Simulation summary

hybrid DFT (HSE06) gives tetragonal Ta3ZrW2 intermetallic (#123) a formation energy of 0.00 eV per atom.
DFT-PBEsol predicts that orthorhombic TiNbMo intermetallic (#74) has a formation energy of 0.09 eV per atom.
WC predicts that GaNbO4 (F-43m) has a formation energy of -2.23 eV per atom.
hybrid DFT (HSE06) gives hexagonal TiRhSn intermetallic (#194) a formation energy of -0.75 eV per atom.
RPA@r2SCAN predicts that trigonal lanthanum aluminum tungsten oxide LaAlWO6 (#149) has a formation energy of -3.01 eV per atom.
AM05 predicts that hexagonal NaBrF2 (#194) (remark: doubtful: it includes the strain energy of another functional's geometry) has a formation energy of -1.68 eV per atom.
rVV10 gives tetragonal Ga4Al2P3As3 (#115) (remark: doubtful: it includes the strain energy of another functional's geometry) a formation energy of -0.41 eV per atom.
DFT (r2SCAN) gives tetragonal Sn8CSi (#82) a formation energy of 0.26 eV per atom.
DFT (r2SCAN) predicts that tetragonal barium gold silicide BaAuSi3 (#107) has a formation energy of -0.38 eV per atom.
AM05 predicts that tetragonal hafnium zirconium nitride HfZrN2 (#141) has a formation energy of -2.07 eV per atom.
MACE-MPA-0+D3(BJ) (machine-learned potential) predicts that monoclinic Ba3Sr3Te2Se4 (#5) has a formation energy of -1.98 eV per atom.
hybrid DFT (HSE06) gives rhombohedral scandium indium gallium nitride Sc2In2Ga3N7 (#160) (remark: doubtful: it includes the strain energy of another functional's geometry) a formation energy of -0.50 eV per atom.